Formula & Space group & System & Theory & Remark & net spin moment [μB/atom] & measured \\
\hline
rhombohedral calcium scandium iron oxide CaSc2FeO6 & R-3 & - & DFT-LDA & - & 0.20 & - \\
tetragonal Ta-Mn-In compound TaMn2In & P4/mmm & ferromagnetic (110) sheets with alternating magnetization & PBEsol+SOC & - & 0.00 & - \\
monoclinic copper zirconium fluoride CuZrF6 & P21/c & - & DFT (r2SCAN) & - & 0.12 & - \\
tetragonal Ti-Ag-Al compound TiAg2Al & P4/mmm & - & DFT (PBEsol) & - & 0.22 & - \\
tetragonal manganese gallium selenide MnGa2Se4 & I-4 & up-up-down-down magnetic structure & hybrid DFT (HSE06) & - & 0.00 & - \\
rhombohedral barium nickel oxide Ba6Ni5O15 & R32 & +2% (10-10) biaxial strain, out-of-plane dimension fixed & AK13 & - & 0.08 & - \\
tetragonal Co-Au-Ag-In compound CoAuAgIn & I-4m2 & at 6 GPa & DFT (PBEsol) & - & 0.00 & - \\
CrMnAs2 & Pmn21 & +1% biaxial strain in the (100) plane & DFT-LDA & - & 0.71 & - \\
orthorhombic Fe-Pd-Ag compound FePd3Ag & Cmcm & - & MGGAC & - & 0.83 & - \\
cubic lithium cobalt carbide LiCo3C & Pm-3m & - & AM05 & - & 0.40 & - \\
Li14MnCuO9 & P3 & +1% biaxial strain in the (0001) plane & hybrid DFT (HSE06) & - & 0.24 & - \\
Fe3Si & Fm-3m & - & DFT-LDA & - & 1.02 & saturation moment per atom 1.21 μB (D0_3 (AlFe3 type), 6.5 K) \\
orthorhombic Ni-Ag compound Ni5Ag3 & Fmmm & [100] axis strained uniaxially by -3.6% & DFT-LDA & - & 0.27 & - \\
cubic Nb-Mo-Ru-Co compound NbMoRuCo & F-43m & [111] axis strained uniaxially by +2.4% & DFT (PBEsol) & - & 0.03 & - \\
tetragonal manganese cobalt indium nitride MnCo2InN & P4/mmm & [001] axis strained uniaxially by +0.8% & DFT (r2SCAN) & - & 1.05 & - \\
Mn2RuGaN & P4/mmm & - & hybrid DFT (HSE06) & - & 1.39 & - \\
rhombohedral chromium manganese selenide Cr3MnSe8 & R-3m & under biaxial strain of -4.5% in the (0001) plane & rev-vdW-DF2+SOC & - & 0.78 & - \\
cubic rubidium copper thallium fluoride Rb2CuTlF6 & Fm-3m & - & DFT (r2SCAN) & - & 0.05 & - \\
trigonal Nb2Re2STe7 & P3m1 & - & DFT (r2SCAN) & doubtful & 0.26 & - \\
CsOsF6 & R-3m & +1% uniaxial strain along [1-100], other dimensions held & OFR2 & - & 0.38 & - \\
tetragonal chromium tin oxide CrSn2O6 & P42/mnm & -2.4% [110] uniaxial strain, lateral dimensions fixed & DFT-LDA & - & 0.22 & - \\
orthorhombic niobium ruthenium iridium oxide Nb2RuIrO8 & Imm2 & - & TM & - & 0.08 & - \\
monoclinic Co-Cu compound CoCu6 & C2/m & - & hybrid DFT (HSE06) & - & 0.28 & - \\
hexagonal Rh-Co compound RhCo3 & P-6m2 & - & MS2 & - & 1.42 & - \\